First-principles data

When Ga3As2Sb in Imm2 is calculated with MACE-MPA-0 (machine-learned potential), the V/N is 25.6 Å³ per atom.
We ran PBE+D3(BJ) on ordered GaTe0.25Se0.75 in P2/m and found that its V/N is 26.0 Å³ per atom.